Within r2SCAN+U, with Eu³⁺ and U = 5 eV, Eu2O2(SO4) [C2/c] (U: 5, valence: 3) is found to have an energy position of the topmost occupied 4f state from r²SCAN+U of -3.7 eV and an energy position of the first unoccupied 4f state from r²SCAN+U of 2.0 eV.

Within DFT-PBE, Sc₃SnB [Pm3̄m, #221] is found to have a density of 4.36 g cm⁻³, a cohesion energy of 4.97 eV/atom and a N(EF) of 0.29 per eV per atom.

In experiments on KAlH4 (Pnma), the formation enthalpy is -183.7 kJ/mol (single crystal, 298 K). KAlH4 [Pnma] was studied in DFT-r2SCAN, where its ΔEf equals -0.27 eV/atom.

Within DFT-PBE, CuBe3 [P-4m2] is found to have a ΔEf of -0.11 eV/atom.

Within DFT-r2SCAN, Mn₄FeGe [I4₁/amd, #141] is found to have a max. atomic moment of 3.45 μ_B, a Js of 0.00 T, a spin polarization ratio at the Fermi energy (absolute value) of 0.0 % and an energy by which FM order is favored over the best competing order of -163 meV per magnetic atom.

As measured, K2CuF4 (I4/mmm) has a density of 3.29 g/cm³. K₂CuF₄ (potassium tetrafluorocuprate(II)) [I4/mmm, #139] was studied in DFT-r2SCAN, where its density equals 3.39 g cm⁻³, its decomposition energy (negative if stable) equals 16 meV atom⁻¹, its cohesion energy equals 3.85 eV/atom and its N(EF) equals 0.12 per eV per atom.

Within DFT-HSE06, BiB₂O₃F₃ [P1, #1] is found to have a theoretical lowest direct bandgap of 6.16 eV, a density of 4.64 g cm⁻³ and a decomposition energy (negative if stable) of 0 meV atom⁻¹.

Within HSE06+D3, Bi2S3 [R-3m] is found to have a total magnetic moment per atom of 0.00 μB/atom.